Computed values

Q: What does PET-OMat-S (machine-learned potential) give for FeBi2HfO6 [P2_1/c]?
A: The G_H is 48.31 GPa, the Young's modulus E in the Hill approximation is 128.9 GPa, the ν_VRH is 0.334, the longitudinal wave velocity of the polycrystalline aggregate is 4.586 km/s, the transverse acoustic velocity v_T in polycrystalline form is 2.288 km/s and the Θ_D (elastic) is 321.3 K.

Task: estimate the SevenNet-l3i5 (machine-learned potential) result for Au_Ir in IrCoCu2Al6 [P3m1] (1 in 4).
Answer: substitutional energy 1.4 eV